Relaxed structures from a DFT study of MoO2Cl2 adsorbed on GaN(0001), with three F for every four top Ga atoms

They can include metastable forms and reference structures, such as a clean host or a free molecule. Learned potentials proposed many of the starting structures, and made any amorphous part.

A slab (Cl2F9Ga48H9MoN48O2), relaxed in r2SCAN+rVV10 with the first 57 atoms held:
119
Lattice="11.0056 0 0 -5.5028 9.5311 0 0 0 32" pbc="T T F"
H 1.827 0.012 5
H -0.903 1.589 5
H 1.827 3.165 5
H 7.33 3.189 5
H 4.599 4.766 5
H 7.33 6.342 5
H 1.827 6.366 5
H -0.903 7.943 5
H 1.827 9.519 5
N 7.339 0.003 6.02
N 4.586 1.589 5.953
N 10.085 1.589 6.02
N 1.836 3.18 6.02
N 7.339 3.174 6.02
N -0.917 4.766 5.953
N 4.582 4.766 6.02
N -3.667 6.357 6.02
N 1.836 6.351 6.02
N -0.921 7.943 6.02
N 4.586 7.943 5.953
N -3.667 9.528 6.02
Ga 3.708 0.068 6.603
Ga 0.917 1.589 6.64
Ga 6.341 1.589 6.603
Ga 3.708 3.109 6.603
Ga -1.795 3.245 6.603
Ga 0.839 4.766 6.603
Ga 6.42 4.766 6.64
Ga -1.795 6.286 6.603
Ga 3.708 6.422 6.603
Ga 0.917 7.943 6.64
Ga 6.341 7.943 6.603
Ga 3.708 9.463 6.603
N 3.668 0 8.559
N 9.171 0 8.559
N 0.917 1.589 8.559
N 6.42 1.589 8.559
N -1.834 3.177 8.559
N 3.668 3.177 8.559
N 0.917 4.766 8.559
N 6.42 4.766 8.559
N -1.834 6.354 8.559
N 3.668 6.354 8.559
N -4.586 7.943 8.559
N 0.917 7.943 8.559
Ga 1.834 0 9.197
Ga 7.337 0 9.197
Ga -0.917 1.589 9.197
Ga 4.586 1.589 9.197
Ga 1.834 3.177 9.197
Ga 7.337 3.177 9.197
Ga -0.917 4.766 9.197
Ga 4.586 4.766 9.197
Ga -3.668 6.354 9.197
Ga 1.834 6.354 9.197
Ga -0.917 7.943 9.197
Ga 4.586 7.943 9.197
N 1.831 0.018 11.143
N 4.59 1.591 11.144
N 1.844 3.17 11.125
N 7.327 3.157 11.15
N -0.95 4.758 11.116
N 4.595 4.778 11.132
N 1.841 6.357 11.131
N 7.329 6.354 11.133
N -0.904 7.938 11.143
N 4.585 7.949 11.148
N -0.899 1.59 11.153
N 1.828 9.52 11.164
Ga 0.892 4.759 11.699
Ga 3.672 -0.001 11.773
Ga 9.172 0.011 11.803
Ga 0.93 1.61 11.826
Ga 6.409 1.573 11.837
Ga 3.682 3.192 11.775
Ga 9.162 3.166 11.802
Ga 6.424 4.755 11.79
Ga -1.841 6.352 11.771
Ga 3.675 6.355 11.789
Ga 0.924 7.922 11.824
Ga -4.579 7.954 11.766
N 0.839 4.745 13.586
N 9.183 0.018 13.748
N 3.698 3.227 13.703
N 9.156 3.154 13.74
N 6.43 4.759 13.723
N -1.862 6.346 13.709
N -4.564 7.972 13.717
N -1.829 9.515 13.701
N 6.387 1.547 13.814
N 0.973 1.654 13.819
N 3.674 6.37 13.751
N 0.93 7.861 13.8
Ga 1.873 0.039 14.345
Ga 1.889 3.312 14.326
Ga -0.948 4.751 14.331
Ga 1.837 6.209 14.308
Ga 7.326 6.343 14.282
Ga 4.592 7.965 14.306
Ga -0.909 1.608 14.424
Ga 4.529 1.596 14.378
Ga 7.328 3.161 14.409
Ga 4.604 4.781 14.427
Ga -0.927 7.917 14.355
Ga 1.843 9.488 14.43
F 2.236 4.769 15.652
F 3.718 1.663 15.971
F -0.699 4.942 16.062
F 4.899 4.949 16.149
F 4.964 7.894 16.11
F -1.224 8.012 16.094
F -0.729 1.511 16.168
F 7.369 3.184 16.157
O 7.215 6.526 16.235
F 1.984 9.158 16.15
O -3.872 9.316 16.279
Mo -4.128 7.895 17.24
Cl -2.472 7.926 18.686
Cl 5.282 7.803 18.799
